DFT results

EAM (force field) predicts that orthorhombic Ta-Co-Mo compound TaCoMo (No. 74) (superlattice, 1/1 stacking) has a shear modulus (Hill average) of 60.08 GPa, a Young's modulus (Hill average) of 161.8 GPa, a highest zone-centre vibration of the computed cell of 365.9 cm⁻¹, a Poisson's ratio (Hill average) of 0.347, a longitudinal speed of sound in a polycrystal of 4.609 km/s and a transverse speed of sound in a polycrystal of 2.233 km/s.
SevenNet-l3i5 (machine-learned potential) gives orthorhombic lithium manganese chloride Li2MnCl4 (No. 65) a shear modulus (Hill average) of 13.78 GPa, a Young's modulus (Hill average) of 34.48 GPa, a highest zone-centre vibration of the computed cell of 319.4 cm⁻¹, a Poisson's ratio (Hill average) of 0.251, a longitudinal speed of sound in a polycrystal of 4.100 km/s and a transverse speed of sound in a polycrystal of 2.364 km/s.
GFN1-xTB (tight binding) gives NiAs-type aluminium phosphide (No. 194) a shear modulus (Hill average) of 22.69 GPa, a Young's modulus (Hill average) of 62.51 GPa, an elastic constant C11 of 114.0 GPa, an elastic constant C12 of 65.00 GPa, an elastic constant C13 of 66.19 GPa and an elastic constant C33 of 149.3 GPa.
PET-OMat-S (machine-learned potential) gives rhombohedral cerium tin oxide CeSnO4 (No. 166) (superlattice, 1/1 stacking) a shear modulus (Hill average) of 52.85 GPa, a Young's modulus (Hill average) of 143.6 GPa, a Poisson's ratio (Hill average) of 0.358, a longitudinal speed of sound in a polycrystal of 5.808 km/s, a transverse speed of sound in a polycrystal of 2.728 km/s and an elastic Debye temperature of 393.1 K.